Calculated properties

crystal, system, method, a_iso(¹⁴N) [MHz], nitrogen-14 anisotropic hyperfine parameter (A∥ − a)/2 [MHz], ¹⁴N quadrupole coupling constant e²qQ/h [MHz], nuclear quadrupole coupling asymmetry η, site spin magnetisation (Voronoi-cell integration) [electrons], s-orbital spin population in the atom's PAW sphere [electrons]
aluminum nitride (AlN), "defect pair of a silicon substitutional on aluminum and an aluminum vacancy, charge 0, spin 1, about C1 symmetry, nucleus: N with 3 Al at 1.86 to 1.89 Å, 3.51 Å from the atom with the most spin", hybrid DFT (HSE06), 14.9, 18.2, 5.33, 0.02, 0.804, 0.021